Computed values

Calculations on the band of the rock of CH3 bonded to N (mixed with the antisymmetric N-C stretch of CH3 bonded to N; the 4th highest in wavenumber of 4 such; one mode per cell) at the reacting site before the step NMe2* → NMe* + CH3* (earlier: NMe2 is adsorbed alone) on bare Mo(110) surface (cell area 1.1 nm²) with rev-vdW-DF2 (remark: not checked against measurements) yield an infrared intensity (per cell, field normal to the surface) of 0.0 km/mol.
Calculations on randomly placed Mo atoms on Si sites in MoSi2 (space group I4/mmm) (12.2 per 100 lattice sites, or 18% of the Si sites, begun with parallel moments, atoms at rest, averaged over directions) with PBEsol + Kubo-Greenwood (remark: the true value may be far higher, owing to localization; the host has few or slow carriers, so it may be off severalfold; run without spin, though such a defect may be magnetic; a cell changed shape, which a film might not allow; relaxed without spin) yield a residual resistivity of one spin channel alone (spin parallel to the starting moments) of 630 μΩ cm and a residual resistivity of one spin channel alone (spin antiparallel to the starting moments) of 630 μΩ cm.
With r2SCAN+rVV10//rev-vdW-DF2, we obtain for Co(CH2CHCH2)(CO)3* ⟶ Co(CH2CHCH2)(CO)2* + CO* on Co/Si-terminated CoSi(100) with an Cl areal density of 6.4 atoms per nm² (surface cell area 1.56 nm²) (remark: the same calculation in rev-vdW-DF2 missed its lab check on clean surfaces' barriers; the barrier may be too high, as the path starts above the reactants' lowest state; the saddle has no imaginary mode on a rigid slab; the surface itself rearranges; the energy of spin polarization is rev-vdW-DF2's; the layer rearranges into a higher form than its reference, and a lower one may exist; the slab's lower magnetic state isn't used; the clean surface's value is doubtful) an energy of the transition state less that on the clean surface, both relative to the gas of 2.15 eV.
Calculations on an O atom (bonded to 3 Zn; 3.44 Å from the defect) at interstitial H (charge -1; as a hydroxyl; nearest metals Zn at 2.4 Å, Ga at 2.6 Å, Zn at 2.6 Å, Ga at 2.6 Å and Zn at 3.0 Å) in a-Ga-Zn-O (cation ratio Ga:Zn = 1:2) with LAK on r2SCAN geometries (remark: such values missed their lab check; a learned potential made the glass; metals trap two of the electrons, and in HSE06 such forms are almost never as stable as charge +1) yield a quadrupole coupling C_Q of ¹⁷O of 4.43 MHz.
With DFT (r2SCAN), we obtain for an O atom (bonded to 3 Ga; 2.63 Å from the defect) at an O vacancy holding one H (charge -1; as H on metal; the missing O was bonded to 2 Ga and 1 Zn; nearest metals Zn at 1.6 Å, Ga at 1.7 Å, Ga at 1.9 Å, Ga at 3.2 Å and Ga at 3.2 Å) in amorphous multicomponent oxide with In, Ga and Zn cations in a mole ratio of 1:4:1 (remark: not checked against measurements; a learned potential made the glass; metals trap two of the electrons, and in HSE06 such forms are almost never as stable as charge +1; without the cell's charged background, about 0.2 eV higher per unit of positive charge; with the core hole its sign may differ) an initial-state O 1s binding-energy shift (relative to its element's mean in the defect-free film) of -0.06 eV and an initial-state O 1s binding-energy shift (relative to the same atom without the defect) of -0.18 eV.
Calculations on the silicon nitride wet-etch step in which aqueous HF with H3PO4 breaks the Si-N bond of the model cluster Si(NH2)2(OH)-NH2 (with 3 extra water molecules treated explicitly, 1 mol L⁻¹ preassembled etchant, via an associative pathway) with r2SCAN-D4/SMD//B3LYP-D4 (remark: this method missed its lab check) yield a Gibbs energy of the reactant complex relative to the separated reactants (25 °C) of -30.2 kJ/mol, a Gibbs energy of the first transition state relative to the separated reactants (Si-F forms and H transfer, 25 °C) of -20.7 kJ/mol, a Gibbs energy of the first intermediate relative to the separated reactants (adduct, 25 °C) of -63.3 kJ/mol, a Gibbs energy of the second intermediate relative to the separated reactants (adduct, 25 °C) of -52.6 kJ/mol, a Gibbs energy of the third intermediate relative to the separated reactants (adduct, 25 °C) of -106.7 kJ/mol and a Gibbs energy of the fourth intermediate relative to the separated reactants (adduct, 25 °C) of -87.0 kJ/mol.
With DD-PBE0 on HSE06 geometries, we obtain for Hf_Ga–Li_Ga in beta-Ga2O3 (space group C2/m, No. 12) (charge +1, spin 1, on the Ga site with 4 O at a mean 1.84 Å and the Ga site with 6 O at a mean 2.00 Å, about C1 symmetry, nucleus: Ga with 4 O at 1.82 to 1.89 Å, 3.55 Å from the atom with the most spin) a net spin on the atom (in its Voronoi cell) of -0.006 electrons.
With PBEsol on HSE06 geometries, we obtain for Ta on Hf's site next to Y on Hf's site in HfO2 (space group Pca21) (charge +1, spin 1/2, about C1 symmetry, nucleus: O with 3 Hf at 2.09 to 2.17 Å and 1 Y at 3.04 Å, 2.7 Å from the atom with the most spin) (remark: the electron may be partly the host's own) an isotropic ¹⁷O hyperfine coupling a of -5.56 MHz, an axial ¹⁷O hyperfine coupling b (A∥ = a + 2b) of -11.8 MHz, a quadrupole coupling eQVzz/h of ¹⁷O of 0.93 MHz and a net spin on the atom (in its Voronoi cell) of 0.075 electrons.